DFT results

| crystal | symmetry | method | R at λ = 450 nm [%] | R at λ = 550 nm [%] | R at λ = 633 nm [%] | R at λ = 650 nm [%] |
|---|---|---|---|---|---|---|
| Cu10Si3 | P6_3/m | r²SCAN | 51 | 64 | 61 | 60 |